At the DFT (LDA) level, Al<sub>3</sub>In<sub>5</sub>N<sub>8</sub> (No. 8) (remark: doubtful: it includes the strain energy of another functional's geometry) shows an alloy formation enthalpy from the P63mc parent compounds InN and AlN of 42.82 meV atom⁻¹.